compound	space group	theory	heat of formation [eV per atom]
YNi8BeSi4	I4/mcm	r2SCAN meta-GGA	-0.63